DFT results

Task: estimate the PBEsol result for SrAsH (P21/m).
Answer: speed of sound (shear waves, polycrystal) 2.294 km s⁻¹ and elastic-constant Debye temperature T_D 273.2 K

Q: What does r2SCAN give for a (001)-oriented AgAuTe surface (C2/m) (t_film = 5.6 Å)?
A: The E_surf is 0.33 J/m².